| formula | symmetry | case | method | remark | effective mass of electrons [mₑ] |
|---|---|---|---|---|---|
| Ba3P4 | Fdd2 | cell parameters taken from Sr3P4 | TASK | - | 0.91 |
| BaLaBiCl8 | C2 | uniaxially strained by +2% along [010], zero transverse strain | vdW-DF-C09 | doubtful | 1.10 |
| LaBiAl2O6 | P42/mcm | - | PBE | - | 0.47 |
| Ta2O5 | Cmmm | uniaxially strained by +3% along [100], zero transverse strain | r2SCAN | doubtful | 0.44 |